Simulation summary

Formula	Space group	System	Theory	Result
InPu	P4/mmm	-	r2SCAN	plasma energy 2.25 eV; root-mean-square Fermi velocity 2.01 ×10⁵ m/s; ρ·λ 23.9 ×10⁻¹⁶ Ω m²; plasma frequency along the direction where it is lowest 1.63 eV; maximum plasma frequency 2.51 eV; resistivity–mean free path product along the best axis 19.4 ×10⁻¹⁶ Ω m²
Fe$_{4}$MnRu	F$\bar{4}$3m	-	r2SCAN	total magnetic moment per atom 1.22 μB/atom
Ba$_{4}$In$_{6}$O$_{13}$	Iba2	-	r2SCAN	B/G 2.26; v$_{l}$ 5.24 km s⁻¹; v$_{t}$ 2.76 km s⁻¹; Debye-averaged speed of sound 3.09 km s⁻¹; Θ$_{D}$ 367 K; minimum lattice thermal conductivity κ$_{min}$ 0.95 W/m-K
Ca3Pb(CO3)4	R32	-	r2SCAN shifted to the HSE06 gap + spin-orbit coupling	refractive index extrapolated to infinite wavelength 1.71; optical permittivity ε$_{opt}$ 2.93; n(589 nm) 1.74; Δn(λ → ∞) 0.170; double refraction for 589 nm light 0.181; Abbe number (ν$_{d}$) 39
B$_{2}$BaNaO$_{6}$Sc	R$\bar{3}$	-	r2SCAN	⟨V$_{Bader}$⟩(Na) 9.3 Å3; ⟨V$_{Bader}$⟩(Ba) 23.3 Å3; ⟨V$_{Bader}$⟩(Sc) 8.3 Å3; ⟨V$_{Bader}$⟩(B) 1.6 Å3; ⟨V$_{Bader}$⟩(O) 15.6 Å3
Ca$_{8}$In$_{3}$	P$\bar{1}$	-	r2SCAN	partial DOS of Ca 3d states at E$_{F}$ per eV and Ca atom 0.27; partial DOS of In 5s states at E$_{F}$ per eV and In atom 0.003; partial DOS of In 5p states at E$_{F}$ per eV and In atom 0.16
zinc fluoborate	C2/m	-	r2SCAN+rVV10	density of states effective mass for electrons 0.82 mₑ; effective conduction band density of states (300 K) 1.8e+19 cm⁻³; E$_{CB2}$ − E$_{CB1}$ 4.47 eV; valence-band hole effective mass 13 mₑ; density-of-states mass m$_{d}$* for holes 18 mₑ; effective DOS N$_{v}$ (T = 300 K) 1.9e+21 cm⁻³
P$_{2}$SrZn$_{2}$	I4/mmm	-	r2SCAN	density of states effective mass for electrons 0.37 mₑ; effective conduction band density of states (300 K) 5.6e+18 cm⁻³; E$_{CB2}$ − E$_{CB1}$ 0.78 eV; valence-band hole effective mass 0.41 mₑ; density-of-states mass m$_{d}$* for holes 0.71 mₑ; effective DOS N$_{v}$ (T = 300 K) 1.5e+19 cm⁻³
Cd$_{2}$NaP$_{3}$Zn$_{2}$	R$\bar{3}$m	-	r2SCAN	⟨V$_{Bader}$⟩(Na) 9.4 Å3; ⟨V$_{Bader}$⟩(Cd) 20.5 Å3; ⟨V$_{Bader}$⟩(Zn) 16.6 Å3; ⟨V$_{Bader}$⟩(P) 27.8 Å3
calcium borohydride diammoniate	Pbcn	-	r2SCAN+rVV10	first-order pressure coefficient of the electronic gap 41.6 meV/GPa; calculated slope of E$_{g}$ versus the natural logarithm of volume -0.86 eV; calculated hydrostatic deformation potential of the lowest direct gap (dE/d ln V) -0.86 eV; B 20.6 GPa
SbSeZr	Immm	121Sb Mössbauer parameters	r2SCAN	Sb Mössbauer shift δ (w.r.t. InSb) 0.02 mm/s; eQV_zz(Sb) -10.96 mm/s; principal component of the electric field gradient at the antimony site 25.0 ×10²¹ V/m²; η of the EFG at Sb 0.57
C$_{7}$Nb$_{10}$	C2/m	-	r2SCAN	free-carrier plasma energy without interband screening 2.39 eV; unscreened plasma energy (minimum over polarisation directions) 2.24 eV; lowest plasmon excitation energy 22.63 eV; α$_{s}$ (opaque sample) 43 %; visible light transmittance of a 10 nm film 20 %; width of the hyperbolic region 0.00 eV
Ba$_{2}$MgRh	R3m	-	r2SCAN+rVV10	elastic stiffness constant C$_{11}$ 31.7 GPa; elastic stiffness constant C$_{12}$ 31.7 GPa; elastic stiffness constant C$_{13}$ 5.4 GPa; elastic stiffness constant C$_{33}$ 18.3 GPa; elastic stiffness constant C$_{44}$ 2.8 GPa; elastic stiffness constant C$_{14}$ 0.1 GPa
Ba$_{2}$O$_{6}$TaW	Fm$\bar{3}$m	-	r2SCAN+U	calculated min. direct gap 1.92 eV; calculated band gap in the presence of spin-orbit coupling 1.34 eV
K$_{5}$O$_{2}$PtTe	P4/mmm	-	HSE06	largest magnitude of the magnetisation integrated over one Pt-centred atomic sphere 0.42 μ_B; largest magnitude of the magnetisation integrated over one O-centred atomic sphere 0.21 μ_B
Cs$_{2}$NiSe$_{4}$V	C2/c	-	r2SCAN+rVV10	hole effective mass along the b axis 1.9 mₑ; m$_{h}$* along a 44 mₑ
TlBa2LaCu2O7	Pmm2	-	r2SCAN shifted to the HSE06 gap	refractive index n along [100] at λ = 589 nm 2.65; n$_{b}$(589 nm) 2.32; refractive index n in the crystallographic c direction at λ = 589 nm 2.65
YAu4Sb	F-43m	-	r2SCAN	mean net atomic charge of Y from Bader analysis 1.89 e; mean net atomic charge of Au from Bader analysis -0.42 e; mean net atomic charge of Sb from Bader analysis -0.22 e
CdO$_{6}$SrTi$_{2}$	C2/c	-	r2SCAN	m$_{e}$* 0.90 mₑ
GeMnRh$_{4}$Zn$_{2}$	P4/mmm	-	r2SCAN	⟨V$_{Bader}$⟩(Mn) 10.2 Å3; ⟨V$_{Bader}$⟩(Rh) 16.2 Å3; ⟨V$_{Bader}$⟩(Zn) 10.4 Å3; ⟨V$_{Bader}$⟩(Ge) 12.1 Å3
BaPdRhSn$_{2}$	I$\bar{4}$m2	-	r2SCAN	reflection dip wavelength λ$_{dip}$ 610 nm; dip reflectivity R$_{dip}$ 37 %
Ca$_{4}$RhZn	C2/c	-	r2SCAN	width of the hyperbolic region 0.00 eV; mean imaginary part of the interband dielectric function from 800 to 2500 nm 38
B$_{2}$CYb	P4$_{2}$/mbc	-	r2SCAN	DOS(E$_{F}$) 0.40 per eV per atom
Br$_{2}$ClCsSr	P4/mmm	-	HSE06	calculated min. direct gap 5.86 eV; calculated band gap in the presence of spin-orbit coupling 5.54 eV